Relaxed structures from a DFT study of the aqueous cleavage of the Ge-Ge bond of Ge(OGeH3)2(GeH3)-GeH3 (a cluster model of germanium under its native oxide) by HF2⁻; 3 further explicit waters

They can include metastable forms and fragments. Learned potentials proposed many of the starting structures.

The reactants' complex (2 F, 5 Ge, 19 H and 5 O atoms, charge -1, singlet), relaxed in B3LYP-D4 in a continuum of water:
31
pbc="F F F"
Ge -1.662 -0.581 3.154
O -0.303 0.084 2.144
Ge -0.399 1.033 0.597
Ge -2.194 2.702 0.733
O -0.812 -0.216 -0.674
Ge -2.451 -0.938 -1.038
Ge 1.888 1.753 0.128
F 2.574 -1.458 -2.821
F 4.722 -0.621 -2.566
O 1.863 -1.652 1.926
O 0.563 0.333 -3.076
O 1.127 -2.232 -0.705
H -1.163 -0.477 4.603
H -2.903 0.289 2.897
H -1.88 -2.04 2.723
H -3.572 2.045 0.542
H -2.135 3.392 2.108
H -1.969 3.747 -0.376
H -2.128 -2.256 -1.752
H -3.178 -1.147 0.298
H -3.191 0.057 -1.945
H 2.725 0.585 -0.415
H 2.508 2.274 1.438
H 1.854 2.895 -0.904
H 3.759 -0.994 -2.676
H 1.125 -1.025 2.096
H 1.718 -1.908 0.987
H 1.316 -0.298 -3.017
H 0.058 0.173 -2.251
H 0.427 -1.541 -0.698
H 1.709 -1.977 -1.459

The products' complex (2 F, 5 Ge, 19 H and 5 O atoms, charge -1, singlet), relaxed in B3LYP-D4 in a continuum of water:
31
pbc="F F F"
Ge -1.405 -1.763 1.523
O -0.691 -0.449 0.487
Ge 1.068 -0.288 0.103
Ge 2.198 -1.62 -1.587
O 1.864 0.946 1.159
Ge 2.829 0.564 2.653
Ge -2.105 -1.477 -2.558
F 1.475 -1.667 1.409
F 0.65 1.133 -1.13
O -2.205 1.82 0.592
O -1.431 2.515 -2.037
O 0.09 3.032 1.741
H -0.993 -1.538 2.987
H -0.973 -3.137 0.994
H -2.918 -1.546 1.336
H 3.624 -1.929 -1.094
H 2.265 -0.892 -2.94
H 1.424 -2.941 -1.748
H 3.96 -0.412 2.297
H 1.899 0.017 3.748
H 3.389 1.943 3.048
H -0.728 -0.906 -2.929
H -2.95 -0.4 -1.862
H -2.825 -1.934 -3.843
H -1.14 3.436 -2.118
H -1.929 -2.685 -1.625
H -2.111 2.176 -0.317
H -1.688 0.977 0.554
H -0.625 2.018 -1.757
H -0.757 2.684 1.386
H 0.737 2.321 1.529

An intermediate (2 F, 5 Ge, 19 H and 5 O atoms, charge -1, singlet), relaxed in B3LYP-D4 in a continuum of water:
31
pbc="F F F"
Ge 1.7 -2.299 -0.507
O 1.626 -0.516 -0.102
Ge 0.857 0.855 -0.927
Ge 0.305 0.778 -3.308
O -0.391 1.434 0.228
Ge -1.888 2.433 -0.163
Ge -2.31 -1.91 -0.813
F 2.135 2.098 -0.668
F 0.284 -1.641 3.365
O 0.964 2.299 2.605
O -1.298 -0.471 1.995
O 2.441 -0.097 2.503
H 0.543 -2.972 0.241
H 1.592 -2.438 -2.03
H 3.074 -2.723 0.031
H -1.189 1.098 -3.419
H 1.167 1.856 -3.983
H 0.645 -0.623 -3.821
H -2.246 3.07 1.184
H -1.474 3.456 -1.23
H -2.951 1.449 -0.669
H -2.068 -3.306 -1.56
H -1.11 -1.165 -1.575
H -3.433 -1.405 -1.84
H -0.864 0.225 1.44
H 1.544 1.507 2.663
H 0.443 2.121 1.797
H -0.397 -1.15 2.758
H -1.728 -1.062 1.314
H 1.799 -0.688 2.943
H 2.228 -0.214 1.548

An intermediate (2 F, 5 Ge, 19 H and 5 O atoms, charge -1, singlet), relaxed in B3LYP-D4 in a continuum of water:
31
pbc="F F F"
Ge -0.588 3.494 -1.668
O -0.23 2.612 -0.12
Ge -0.339 0.835 0.165
Ge -2.335 -0.337 0.909
O 1.195 -0.001 -0.357
Ge 2.771 0.074 0.575
Ge 0.19 -3.675 1.386
F 0.383 1.089 1.903
F -0.981 0.629 -1.696
O -1.335 -1.762 -2.703
O 1.124 3.932 1.838
O 0.838 -2.286 -1.403
H 0.355 2.996 -2.774
H -2.07 3.314 -2.029
H -0.279 4.954 -1.29
H -2.366 -1.721 0.245
H -2.343 -0.479 2.44
H -3.555 0.483 0.451
H 3.103 1.547 0.838
H 3.758 -0.571 -0.412
H 2.636 -0.757 1.858
H 0.012 -2.576 2.525
H -1.153 -4.469 1.711
H 1.157 -4.629 2.22
H 1.256 3.186 2.442
H -1.323 -0.829 -2.363
H -2.11 -2.173 -2.289
H 1.01 -1.334 -1.024
H 0.629 3.507 1.095
H 0.62 -2.855 -0.538
H -0.03 -2.2 -1.936

An intermediate (2 F, 5 Ge, 19 H and 5 O atoms, charge -1, singlet), relaxed in B3LYP-D4 in a continuum of water:
31
pbc="F F F"
Ge 0.151 0.672 2.893
O 0.789 -0.744 1.944
Ge 1.823 -0.649 0.461
Ge 1.141 -2.138 -1.352
O -0.092 0.727 -0.338
Ge -0.111 1.782 -1.825
Ge 3.192 1.374 0.265
F 3.178 -1.734 1.163
F -2.329 -0.609 -0.235
O -1.51 -2.311 1.632
O -2.51 -1.576 -2.663
O -3.484 1.628 0.513
H 1.009 1.9 2.554
H 0.307 0.247 4.363
H -1.324 0.875 2.52
H 0.706 -1.316 -2.578
H 2.344 -3.022 -1.739
H -0.021 -3.037 -0.897
H 1.268 1.607 -2.477
H -0.329 3.228 -1.349
H -1.252 1.289 -2.726
H 4.141 1.186 -0.935
H 2.355 2.645 0.058
H 4.031 1.509 1.551
H -0.93 0.191 -0.276
H -0.638 -1.891 1.798
H -1.891 -1.725 0.933
H -1.595 -1.61 -2.98
H -2.436 -1.209 -1.743
H -3.069 0.771 0.234
H -2.916 1.94 1.233
